Computed values

- NbVNi6 (space group P-6m2): DFT-LDA (remark: doubtful: it includes the strain energy of another functional's geometry) energy of mixing from VNi3 and NbNi3 in the P63/mmc structure 16.01 meV/atom